Calculated properties

Compound, Space group, Case, Theory, Remark, Result
Pd2Cu7Sn3, P3m1, -, TM, -, electronic density of states near the Fermi level (within about 0.4 eV) 0.267 states/eV per atom
TaNbMn2Ni4, P4/mmm, -, DFT (r2SCAN), -, a-axis lattice constant 3.685 angstrom; cell length c 7.496 angstrom; theoretical density 10.09 g/cm^3; average nearest-neighbour interatomic distance 2.606 angstrom; shortest Ni nearest-neighbour distance 2.606 angstrom; maximum first-shell Ni–neighbour separation r_max 2.637 angstrom
YCu2GeP, I4mm, -, DFT (r2SCAN), -, electronic density of states near the Fermi level (within about 0.2 eV) 0.443 states/eV per atom
KNaZn3O4, Cm, "(001) biaxial strain, ε = +1.5%", DFT (r2SCAN), doubtful, hole effective mass mh* harmonically averaged over directions 1.321 mₑ
PtNiCu2Al6, P3m1, -, TM, -, electronic density of states near the Fermi level (within about 0.2 eV) 0.198 states/eV per atom
Tl2LiAlH6, Fm-3m, -, DSH, -, calculated minimum direct band gap 2.748 eV; median optical excitation energy 6.020 eV
CdSnAsSb, Cc, -, MACE-MPA-0 (machine-learned potential), -, ΔEf -0.08 eV/atom
Sn5STe4, Imm2, -, revTPSS, doubtful: the gap is so narrow that the bands may be crossed or inverted, calculated minimum direct band gap 0.133 eV